DFT results

## Sr2Au3AlSn4 in P-4m2, #115
r2SCAN meta-GGA results
electrons per atom (filled shells, Au 5d): 9.7
band centre from the Fermi level (filled shells, Au 5d): -5.10 eV
electrons per atom (filled shells, Al 3p): 2.2
band centre from the Fermi level (filled shells, Al 3p): -4.03 eV
electrons per atom (filled shells, Sn 5s): 1.5
band centre from the Fermi level (filled shells, Sn 5s): -7.61 eV